Task: estimate the HSE06 ΔSCF on r2SCAN geometries result for K on the Sn site paired with F on the O site in alpha-SnO [P4/nmm, no. 129] (charge 0, atom: F with 3 Sn at 2.31 to 2.37 Å, 1 K at 2.53 Å and 4 O at 2.61 to 2.83 Å, part of the defect) (remark: such values missed their lab check, which had only other elements).
Answer: F 1s BE shift referenced to the fluorine-on-oxygen defect with charge +1 -0.44 eV